Computed values

At the rev-vdW-DF2 level, the (100) cubic Li<sub>2</sub>AgCd surface (No. 216) (11.4 Å film) shows a vacuum work function of 3.91 eV.

At the PBEsol level, substitutional Cd on the In site (next to 3 As and 1 Sb) in trigonal In<sub>2</sub>AlSb<sub>2</sub>As (No. 156) (12.5% Cd) shows a unit-cell edge length a of 4.399 Å, a c of 10.89 Å, an average distance from the impurity site to the 4 nearest atoms of 2.679 Å and a per-atom volume change ΔV/V<sub>0</sub> of -0.677 %.

At the PBEsol level, a neutral In-on-P antisite (site 1 of 3) in In4GaP3As2 (Cm) (30-atom cell, from the pure elements) shows an E<sub>f</sub> of 1.54 eV.

According to PBE, substitutional Pt on the Cu site in tetragonal RuCuAl<sub>4</sub> (No. 123) (25% Pt) has a unit-cell edge length a of 4.311 Å, a c of 5.486 Å, an average distance from the impurity site to the 10 nearest atoms of 2.629 Å and a per-atom volume change ΔV/V<sub>0</sub> of 0.924 %.

According to GFN1-xTB (tight binding), orthorhombic NbMo<sub>3</sub>Se<sub>8</sub> (No. 25) (remark: doubtful: it relaxed to a cell whose proportions differ from the given one's by over 8%) has a cell volume per atom of 19.2 A^3/atom.

At the HSE06@PBE level, the (11-20) wurtzite SiGe surface (9.9 Å film, hydrogen-capped) shows a calculated lowest direct band-gap energy E<sub>dir</sub> of 2.327 eV.

At the PBEsol level, tetragonal RuCoAl<sub>2</sub> (No. 123) shows a cell volume per atom of 12.4 A^3/atom.

According to PBEsol, neutral Au on the Ag site (next to 12 Ag) in hexagonal AuAg<sub>3</sub> (No. 187) (36-atom cell) has a density of states N(E) averaged over approximately E<sub>F</sub> ± 0.4 eV of 0.310 states/eV per atom.

At the PBE level, orthorhombic CoNiSi<sub>2</sub> (No. 26) shows an E<sub>f</sub> of -0.51 eV atom⁻¹.

At the LDA level, the (100) D022 TiAl<sub>3</sub> surface (No. 139) (9.5 Å film) shows a vacuum work function of 4.22 eV.

At the PBEsol level, the (010) monoclinic BiSb<sub>3</sub>SeTe<sub>5</sub> surface (No. 8) (8.5 Å film) shows a VBM depth below vacuum of 4.80 eV.

At the RPBE level, SiCO4 (C2221) shows a calculated lowest direct band-gap energy E<sub>dir</sub> of 6.637 eV.